| Compound | Symmetry | Case | Theory | Remark | Result |
|---|---|---|---|---|---|
| B-Ta2O5 | - | Pd dopant on a Ta site (Pd(Ta)) | DD-RSH-CAM | the carriers may be the host's own; a charge may not be stable; a further charge may be stable | maximum stable charge state 3 e |
| gallium aluminum phosphide GaAl3P4 | P-43m | Mg dopant on a Ga site (Mg(Ga)), alloy with ordered site occupancies | r2SCAN with HSE06 band edges | this method missed its lab check | maximum stable charge state 0.00 e; minimum stable charge state -1 e |
| Ga7AlAs8 | F-43m | Cl on As's site, an ordered alloy, on the 16e site with 4 Ga neighbours at a mean 2.46 Å | hybrid DFT (HSE06) | a further charge may be stable | maximum stable charge state 2 e; minimum stable charge state 0.00 e |
| galena (PbS) | Fm-3m | interstitial Al | DD-RSH-CAM | a further charge may be stable; a lower state may be missing; this method missed its lab check | maximum stable charge state 3 e; minimum stable charge state 0.00 e |
| 4H-SiC | P63mc | vanadium (V, which isn't a vacancy) on C's site, on the 2a site with 4 Si neighbours at a mean 1.89 Å | hybrid DFT (HSE06) | this method missed its lab check | maximum stable charge state 3 e |
| ordered inverse spinel Zn2SnO4 | P4122 | As interstitial (As(i)) | hybrid DFT (HSE06) | a lower state may be missing; the guest may have taken a host atom's site; this method missed its lab check | maximum stable charge state 5 e |
| rhombohedral perovskite LaAlO3 | - | Fe dopant on an Al site (Fe(Al)) | r2SCAN with HSE06 band edges | a further charge may be stable; this method missed its lab check | maximum stable charge state 2 e; minimum stable charge state -1 e |
| ferroelectric LiNbO3 | R3c | Er dopant on a Li site (Er(Li)) | hybrid DFT (HSE06) | a further charge may be stable | maximum stable charge state 2 e; minimum stable charge state 0.00 e |